DFT results

tetragonal BiBrO (P4/nmm), 2D sheet, N = 2 layers / r2SCAN+D3(BJ) / energy of cleavage: 0.33 J/m^2
CdI2 (P-3m1), 2D sheet, N = 2 layers / MACE-MPA-0+D3(BJ) (machine-learned potential) / energy of cleavage: 0.23 J/m^2
Bi3SbS2Te4 (Pm), sheet, 1 layer / rVV10 / energy of cleavage: 0.42 J/m^2
As2CV2 (R-3m), 2D sheet, 1 ML / r2SCAN+D3(BJ) / energy of cleavage: 0.54 J/m^2